Calculated properties

Compound & Case & Functional & Remark & Result \\
\hline
a-InGaO (In:Ga = 1:2) & Ga atom (bonded to 4 O; 3.83 Å from the defect) at an O vacancy holding one H (charge -1; as H on metal; the missing O was bonded to 1 In and 2 Ga; nearest metals Ga at 1.5 Å, In at 1.6 Å, Ga at 2.3 Å, Ga at 3.3 Å and In at 3.4 Å) & HSE06 on r2SCAN geometries & such values missed their lab check; a learned potential made the glass; metals trap two of the electrons, and in HSE06 such forms are almost never as stable as charge +1 & quadrupole coupling C_Q of ⁷¹Ga 10.8 MHz \\
a-In–Ga–Zn–O with cation ratio In:Ga:Zn = 5:1:3 & Ga atom (bonded to 4 O; 2.84 Å from the defect) at interstitial H (charge +1; as a hydroxyl; nearest metals Ga at 2.3 Å, In at 2.5 Å, Ga at 2.8 Å, In at 2.9 Å and Zn at 3.0 Å) & LAK on r2SCAN geometries & such values missed their lab check; a learned potential made the glass; includes a lasting rearrangement of the glass & quadrupole coupling C_Q of ⁷¹Ga 17.3 MHz \\
a-In–Ga–Zn–O with cation ratio In:Ga:Zn = 1:2:1 & Ga atom (bonded to 5 O; 3.73 Å from the defect) at interstitial H (charge -1; as H on metal; nearest metals In at 1.7 Å, Ga at 1.8 Å, Ga at 2.5 Å, Zn at 3.1 Å and Ga at 3.4 Å) & LAK on r2SCAN geometries & such values missed their lab check; a learned potential made the glass; usually not the lowest form at this charge; includes a lasting rearrangement of the glass & quadrupole coupling C_Q of ⁷¹Ga 10.3 MHz \\
a-In–Ga–Zn–O with cation ratio In:Ga:Zn = 2:3:1 & Ga atom (bonded to 4 O; 3.75 Å from the defect) at interstitial H (charge -1; as H on metal; nearest metals In at 1.7 Å, In at 3.0 Å, Ga at 3.1 Å, Ga at 3.3 Å and Ga at 3.6 Å) & r²SCAN & such values missed their lab check; a learned potential made the glass; usually not the lowest form at this charge & quadrupole coupling C_Q of ⁷¹Ga 22.0 MHz; field-gradient asymmetry η 0.68 \\
a-In–Ga–Zn–O with cation ratio In:Ga:Zn = 1:1:2 & Ga atom (bonded to 4 O; 3.00 Å from the defect) at an O vacancy (charge +2; the missing O was bonded to 2 In, 1 Ga and 1 Zn; nearest metals In at 2.3 Å, Zn at 2.5 Å, Ga at 2.8 Å, In at 2.8 Å and Ga at 3.0 Å) & HSE06 on r2SCAN geometries & such values missed their lab check; a learned potential made the glass & quadrupole coupling C_Q of ⁷¹Ga 13.8 MHz \\
a-InGaO (In:Ga = 1:5) & Ga atom (bonded to 4 O; 3.71 Å from the defect) at an O vacancy (charge +2; the missing O was bonded to 1 In and 2 Ga; nearest metals Ga at 1.9 Å, In at 2.2 Å, Ga at 2.3 Å, Ga at 3.2 Å and Ga at 3.3 Å) & r²SCAN & such values missed their lab check; a learned potential made the glass & quadrupole coupling C_Q of ⁷¹Ga -22.1 MHz; field-gradient asymmetry η 0.47 \\
melt-quenched amorphous InGaZnO$_{4}$ (quench rate 270 K/ps) & Ga atom (bonded to 4 O; to 5 O without the defect; 2.31 Å from the defect) at an O vacancy with one H 3.0 Å away (charge -1; as H on metal; the missing O was bonded to 1 In, 1 Ga and 1 Zn; the metals nearest to the vacant site are Zn at 1.6 Å, In at 2.0 Å, Ga at 2.5 Å, Zn at 3.1 Å and Zn at 3.5 Å) & LAK on r2SCAN geometries & such values missed their lab check; a learned potential made the glass; it may ionize in a larger cell; metals trap two of the electrons, and in HSE06 such forms are almost never as stable as charge +1; includes a lasting rearrangement of the glass & quadrupole coupling C_Q of ⁷¹Ga 25.9 MHz \\
a-GaZnO (Ga:Zn = 5:1) & Ga atom (neighbours O at 1.87, 1.87 and 1.95 Å; H at 1.56 Å; nearest metal Ga at 3.03 Å; 1.56 Å from the defect) at an O vacancy holding one H (charge +1; as H on metal; the missing O was bonded to 2 Ga and 1 Zn; nearest metals Ga at 1.8 Å, Ga at 2.2 Å, Zn at 2.4 Å, Ga at 2.9 Å and Ga at 3.1 Å) & LAK on r2SCAN geometries & such values missed their lab check; a learned potential made the glass & quadrupole coupling C_Q of ⁷¹Ga -22.8 MHz; field-gradient asymmetry η 0.65 \\
amorphous Ga-Zn oxide (Ga:Zn = 1:2) & Ga atom (bonded to 4 O at 1.82 to 1.88 Å), defect-free, quenched sample 3 & r2SCAN with semicore states & such values missed their lab check; a learned potential made the glass; the sign means little, as η is near 1 & quadrupole coupling C_Q of ⁷¹Ga -17.5 MHz \\
a-GaZnO (Ga:Zn = 2:1) & Ga atom (bonded to 4 O; 3.36 Å from the defect) at an O vacancy holding two H (charge 0; as two H on metals; the missing O was bonded to 2 Ga and 1 Zn; nearest metals Ga at 2.0 Å, Zn at 2.0 Å, Ga at 2.3 Å, Ga at 3.2 Å and Ga at 3.2 Å) & r²SCAN & such values missed their lab check; a learned potential made the glass & quadrupole coupling C_Q of ⁷¹Ga -19.6 MHz; field-gradient asymmetry η 0.33 \\
a-In–Ga–Zn–O with cation ratio In:Ga:Zn = 1:4:1 & Ga atom (bonded to 4 O; 3.80 Å from the defect) at an O vacancy (charge 0; the missing O was bonded to 3 Ga; nearest metals Ga at 1.5 Å, Ga at 1.7 Å, Ga at 2.5 Å, Ga at 3.3 Å and Ga at 3.5 Å) & HSE06 on r2SCAN geometries & such values missed their lab check; a learned potential made the glass & quadrupole coupling C_Q of ⁷¹Ga -14.1 MHz \\
a-In–Ga–Zn–O with cation ratio In:Ga:Zn = 3:2:1 & Ga atom (bonded to 5 O at 1.84 to 2.19 Å), melt-quench model no. 7, without defects & r2SCAN with semicore states & such values missed their lab check; a learned potential made the glass; the sign means little, as η is near 1 & quadrupole coupling C_Q of ⁷¹Ga -19.1 MHz \\